Simulation summary

formula  system  method  O–W nearest-neighbour bond length for charge 0 [Å]  O off-site displacement, q = 0 [Å]
2H-tungsten diselenide  substitutional O on the Se site (O_Se)  DD-RSH-CAM  2.06  0.65